{"formula": "KNa₂YCl₆", "sg": "R3", "case": "+3% biaxial strain parallel to (0001)", "xc": "mBJ", "calculated lowest direct band-gap energy E_dir [eV]": 6.469}
{"formula": "PbMnCdF₆", "sg": "P312", "xc": "rSCAN", "electron band mass [m0]": 0.66}
{"formula": "ordered Ba₁.₅Sr₀.₅MgSi₂O₇", "sg": "Cm", "case": "+3% [010] uniaxial strain", "xc": "r2SCAN", "strain energy Es [meV per atom]": 5.154, "stress along the uniaxial loading direction (positive for tension) [GPa]": 3.927}
{"formula": "LaRuMnSi2", "sg": "I-4m2", "xc": "r2SCAN", "K0 [GPa]": 120}